First-principles data

Calculations on SrPtIn2 (Cmcm) with r2SCAN+rVV10 yield a density of 8.82 g/cm³, an energy above competing phases of -37 meV/atom, a cohesive energy of 4.13 eV/atom and a states at Fermi level of 0.41 per eV per atom. Calculations on YAu4Si2 (Cmmm) with r²SCAN yield a density of 12.14 g/cm³, an energy above competing phases of -16 meV/atom, a cohesive energy of 4.35 eV/atom and a states at Fermi level of 0.28 per eV per atom. With r²SCAN, we obtain for CrGe15Te8Se8 (P1) a density of 5.66 g/cm³, an energy above competing phases of 98 meV/atom and a cohesive energy of 3.23 eV/atom. With r²SCAN, we obtain for W2Fe3Si (P63/mmc) a density of 12.33 g/cm³, an energy above competing phases of -8 meV/atom, a cohesive energy of 5.92 eV/atom and a states at Fermi level of 0.51 per eV per atom. Calculations on Rh2Ir3 (I4/mmm) with r²SCAN yield a density of 18.55 g/cm³, an energy above competing phases of 11 meV/atom, a cohesive energy of 6.47 eV/atom and a states at Fermi level of 1.09 per eV per atom. With r²SCAN, we obtain for Hf24Ge24N (Pm) (ISPIN = 1) a density of 11.38 g/cm³, a cohesive energy of 5.78 eV/atom and a states at Fermi level of 0.264 per eV per atom. With r²SCAN, we obtain for sulphotsumoite (Bi3Te2S) a density of 7.52 g/cm³, an energy above competing phases of 53 meV/atom and a cohesive energy of 2.61 eV/atom. Experiment gives Bi3Te2S (P-3m1) a density of 8.13 g/cm³ (sulphotsumoite, calculated from cell, X-ray). Calculations on In28Ga3AlO48 (P-1) with r²SCAN yield a density of 6.93 g/cm³, an energy above competing phases of 23 meV/atom and a cohesive energy of 4.59 eV/atom. With r2SCAN+rVV10, we obtain for WS7F48 (Im-3m) a density of 2.77 g/cm³, an energy above competing phases of 19 meV/atom and a cohesive energy of 3.31 eV/atom. With r2SCAN+rVV10, we obtain for NaPb3Cl7 (Cmcm) a density of 4.68 g/cm³, an energy above competing phases of 69 meV/atom and a cohesive energy of 3.30 eV/atom. With r²SCAN, we obtain for NaSr3RuO6 (R-3c) a density of 5.21 g/cm³, an energy above competing phases of -86 meV/atom and a cohesive energy of 5.13 eV/atom. Calculations on NbO(AsO4) (P4/nmm) with r²SCAN yield a density of 4.51 g/cm³ and a cohesive energy of 5.46 eV/atom. Calculations on GaAl2P3 (Cc) with r²SCAN yield a density of 2.93 g/cm³, an energy above competing phases of 3 meV/atom and a cohesive energy of 4.03 eV/atom. With r²SCAN, we obtain for Sr5Ge2N6 (C2/c) a density of 4.88 g/cm³, an energy above competing phases of -24 meV/atom and a cohesive energy of 4.30 eV/atom. Calculations on BaIr2Sn2 (P4/nmm) with r2SCAN+rVV10 yield a density of 10.99 g/cm³, an energy above competing phases of 14 meV/atom, a cohesive energy of 5.36 eV/atom and a states at Fermi level of 0.52 per eV per atom. With r²SCAN, we obtain for Nb7Sn (Fmmm) a density of 8.40 g/cm³, an energy above competing phases of 250 meV/atom, a cohesive energy of 5.90 eV/atom and a states at Fermi level of 1.10 per eV per atom. Calculations on Pb7SnTe8 (Fm-3m) with r2SCAN+rVV10 yield a density of 7.93 g/cm³, an energy above competing phases of 2 meV/atom and a cohesive energy of 3.29 eV/atom. With r2SCAN+rVV10, we obtain for Ga4GeAs2Se (I-42m) a density of 5.24 g/cm³, an energy above competing phases of 0 meV/atom and a cohesive energy of 3.51 eV/atom. With r²SCAN, we obtain for TcCo5Al4 (P4/mmm) a density of 7.06 g/cm³, an energy above competing phases of 59 meV/atom, a cohesive energy of 4.81 eV/atom and a states at Fermi level of 0.36 per eV per atom. Calculations on K2TiTeO6 (R3) with r2SCAN+rVV10 yield a density of 4.00 g/cm³, an energy above competing phases of -8 meV/atom and a cohesive energy of 4.80 eV/atom. With r²SCAN, we obtain for Ba4Ag (P4/nbm) a density of 4.03 g/cm³, a cohesive energy of 2.25 eV/atom and a states at Fermi level of 1.20 per eV per atom. With r²SCAN, we obtain for Ti4SiN3 (P63/mmc) a density of 4.99 g/cm³, an energy above competing phases of 32 meV/atom, a cohesive energy of 6.34 eV/atom and a states at Fermi level of 0.45 per eV per atom. Calculations on CoNbO4 (C2/m) with r2SCAN+rVV10 yield a density of 5.13 g/cm³, an energy above competing phases of 54 meV/atom and a cohesive energy of 6.09 eV/atom. With r²SCAN, we obtain for HfZr2N4 (Cmcm) a density of 8.14 g/cm³, an energy above competing phases of 59 meV/atom and a cohesive energy of 7.04 eV/atom.